Formula & Space group & Method & Remark & Result \\
\hline
double perovskite Ba$_2$CoO$_6$Re & - & r²SCAN+U & - & mean Ba Bader volume 20.9 Å^3; mean Co Bader volume 9.1 Å^3; mean Re Bader volume 9.1 Å^3; mean O Bader volume 12.1 Å^3 \\
Zr$_{2}$NbTe$_{4}$ & C2/m, #12 & r²SCAN+rVV10 & - & density of states at the Fermi level 0.38 per eV per atom \\
KLaSiO$_{4}$ & Pnma, #62 & DFT-r2SCAN & - & per-atom electron population of the occupied K(3p) states 5.9; occupied K 3p band center relative to the valence band maximum -11.41 eV; per-atom electron population of the occupied La(5d) states 1.1; occupied La 5d band center relative to the valence band maximum -2.56 eV; per-atom electron population of the occupied La(4f) states 0.2; occupied La 4f band center relative to the valence band maximum -1.61 eV \\
FePd$_{5}$Pt$_{2}$ & Pbam, #55 & DFT-r2SCAN & - & heat of formation -0.14 eV/atom \\
Sc$_{3}$HfAu$_{4}$ & R-3m, #166 & DFT-r2SCAN & - & Re(ε) at 633 nm -2.5; imaginary part of the dielectric function at 633 nm 7.2 \\
LaSc$_{4}$ & I4/m, #87 & DFT-r2SCAN & - & d ln M/d ln V 1.89; inverse volume compressibility 44.8 GPa \\
NiCu & P6$_{3}$/mmc, #194 & DFT-r2SCAN & - & nearest-neighbour spacing d(Cu–Cu) 2.48 Å; nearest-neighbour spacing d(Ni–Ni) 2.48 Å \\
CaLa$_{5}$Te$_{8}$ & I-4, #82 & r²SCAN+rVV10 & - & computed band gap with SOC 0.00 eV \\
ScZr$_{3}$F$_{15}$ & R-3c, #167 & DFT-r2SCAN & - & hull distance 0.0 meV per atom; crystal binding energy relative to isolated atoms 5.90 eV/atom; theoretical density 4.29 g/cm³ \\
Ba$_{8}$PtSi$_{2}$O$_{14}$ & C2/m, #12 & DFT-r2SCAN & - & electron effective mass 4.70 m0 \\
LuZn3GaO6 & R3m & DFT-HSE06 & - & computed energy gap 3.29 eV \\
Li$_{2}$CaHfSe$_{4}$ & P2/m, #10 & DFT-r2SCAN & - & electron effective mass 0.52 m0 \\
Sr$_{2}$GaAsSe$_{5}$ & Cmc2$_{1}$, #36 & r²SCAN+rVV10 & - & per-atom electron population of the occupied Ga(4s) states 1.0; occupied Ga 4s band center relative to the valence band maximum -7.23 eV; per-atom electron population of the occupied Ga(4p) states 1.8; per-atom electron population of the occupied As(4s) states 1.9; occupied As 4s band center relative to the valence band maximum -9.98 eV; per-atom electron population of the occupied As(4p) states 2.6 \\
Sc$_{5}$Zr$_{5}$Sn$_{6}$ & Amm2, #38 & DFT-r2SCAN & - & average volume per atom 22.8 Å3/atom \\
LaCeH$_{2}$Br$_{4}$ & P-6m2, #187 & r²SCAN+rVV10 & - & net magnetic moment μ 0.00 μ_B/atom \\
TiSiTe$_{6}$ & C2/m, #12 & r²SCAN+rVV10 & - & pressure derivative of the band gap -87.0 meV/GPa; computed band gap volume deformation potential 1.97 eV; computed direct band gap deformation potential ∂E$_{g}$,dir/∂ln V 1.85 eV; inverse volume compressibility 22.7 GPa \\
cubic TbH$_{3}$ & - & DFT-r2SCAN & - & ε$_{2}$ at 3 eV excluding the intraband (Drude) term 11; ε$_{2}$ at 5 eV excluding the intraband (Drude) term 5.8 \\
Sr$_{2}$PtGe$_{2}$ & C2/m, #12 & DFT-r2SCAN & - & elastic stiffness constant C$_{46}$ -4.2 GPa \\
CsGeH & P2$_{1}$/m, #11 & r²SCAN+rVV10 & - & computed smallest direct gap 1.15 eV \\
Sr$_{8}$Bi$_{5}$Te & I-4, #82 & r²SCAN+rVV10 & metallic, and in good metals electrons carry most of the heat & Pugh's ductility index (B/G) 1.79; longitudinal sound velocity 3.10 km/s; v$_{t}$ 1.75 km/s; average sound velocity 1.95 km/s; Debye temperature 175 K; amorphous limit of the lattice thermal conductivity 0.33 W/m·K \\
tetragonal spinel ZnMn$_{2}$O$_{4}$ & - & r²SCAN+U & - & electron effective mass 1.20 m0 \\
CaAuSb & P6$_{3}$mc, #186 & DFT-r2SCAN & - & Re(ε) at 633 nm 30; imaginary part of the dielectric function at 633 nm 26 \\
RbAuI$_{2}$Br$_{2}$ & P2$_{1}$/c, #14 & r²SCAN+rVV10 & - & electron density-of-states effective mass 2.9 m0; effective DOS N$_{c}$ (T = 300 K) 1.2e+20 cm⁻³; energy of the next conduction band above the lowest one 0.00 eV; effective hole mass 0.99 m0; effective hole mass for density of states calculations 6.4 m0; effective density of states in the valence band at 300 K 4.1e+20 cm⁻³ \\
Sc$_{3}$O$_{2}$F$_{5}$ & Pnma, #62 & DFT-r2SCAN & - & computed energy gap 5.39 eV \\
Bi$_{2}$Ru$_{2}$O$_{7}$ & Fd-3m, #227 & DFT-HSE06 & - & computed smallest direct gap 1.01 eV \\
K$_{3}$PtF$_{7}$ & P4/mbm, #127 & DFT-r2SCAN & - & electron effective mass 6.30 m0 \\
Ti4Rh4Pt5 & I4/m & DFT-r2SCAN & - & mean atoms-in-molecules (AIM) charge on Ti 1.58 e; mean atoms-in-molecules (AIM) charge on Rh -0.54 e; mean atoms-in-molecules (AIM) charge on Pt -0.84 e \\
C$_{10}$H$_{12}$N$_{6}$O$_{2}$ & P2$_{1}$/c, #14 & r²SCAN+rVV10 & - & shear modulus μ 5.7 GPa; E-modulus 15.3 GPa; Poisson's ratio 0.35; theoretical density 1.55 g/cm³; inverse volume compressibility 15.6 GPa; A$_{U}$ 4.7 \\
Ca$_{4}$Tl$_{3}$Sn & P4/mmm, #123 & DFT-r2SCAN & - & L* value 84; CIELAB a* 6; CIELAB yellow-blue coordinate b* 16; CIELAB chroma C* 17 \\
La$_{3}$Ga$_{2}$Al$_{9}$ & Immm, #71 & DFT-r2SCAN & - & average volume per atom 21.0 Å3/atom \\
Ta$_{2}$RuPdSn$_{2}$ & I-42d, #122 & r²SCAN shifted to the HSE06 gap & - & n$_{o}$(589 nm) 6.49; refractive index for 589 nm light polarised parallel to the c-axis 6.28 \\
Rb$_{2}$CaVF$_{6}$ & Fm-3m, #225 & r²SCAN+U & - & mean atomic spin moment of vanadium including its induced spin density 3 μ_B \\